According to rSCAN, a two-dimensional structure of HfZrSn2Se8 (hafnium zirconium tin selenide) has a work function of 6.0 eV.

According to RPBE, a two-dimensional structure of nickel(II) telluride (biaxial strain ε∥ = +1.2%) has a work function of 4.4 eV.

According to RPBE, a two-dimensional structure of NbSnS4 (niobium tin sulfide) (in-plane uniaxial ε = +1.5%, ⊥ shortest lattice translation, other dimensions kept constant) has a work function of 5.6 eV.

At the DFT (PBEsol) level, a sheet of GeBi2S4 (on the lattice of GeBi2Se4) (remark: doubtful) shows a work function of 6.2 eV.